{"compound": "Al2Si5As2", "space_group": "P3m1", "method": "Boltzmann transport with scattering in proportion to the density of states (r2SCAN's bands fitted to HSE06's, with spin-orbit coupling)", "Seebeck coefficient S at 300 K and zero doping for a scattering rate proportional to the density of states [uV/K]": -203, "Seebeck coefficient α with DOS-proportional scattering at an n-type carrier density of 10²⁰ cm⁻³ and 300 K [uV/K]": -138, "p-type Seebeck coefficient S (10²⁰ cm⁻³, 300 K, DOS-proportional scattering) [uV/K]": 74}